DFT results

crystal & symmetry & case & method & remark & Seebeck coefficient at 600 K and a carrier concentration of 1e+18 cm⁻³ [μV/K] & Seebeck coefficient at 600 K and a carrier concentration of 1e+19 cm⁻³ [μV/K] & Seebeck coefficient at 600 K and a carrier concentration of 1e+20 cm⁻³ [μV/K] & Seebeck coefficient at 600 K and a carrier concentration of 1e+21 cm⁻³ [μV/K] \\
\hline
cadmium oxide & Fm3̄m & holes & r²SCAN+SOC & The undoped crystal's own electrons and holes change the coefficient by 10 μV/K or more up to 10¹⁹ per cm³ at 300 K, up to 10²⁰ at 600 K and up to 10²¹ at 900 K, and the second set's often at heavier doping and lower temperature too. Those values, of which some even have their sign reversed, hang on the gap, and on giving electrons and holes the same relaxation time. r2SCAN usually makes a gap too narrow. HSE06 gives these bands a gap of 0.88 eV & -8 & 30 & 284 & 252 \\
Mg₃Te₂Se & Cc & holes & r²SCAN+SOC & - & 677 & 480 & 288 & 116 \\